We ran r2SCAN+rVV10 on a Pm-3m TiRu(100)/I4/mmm Ca4Bi2O(001) stack (remark: this method failed a lab check: work of separation) and found that its work of separation is 1.77 J/m².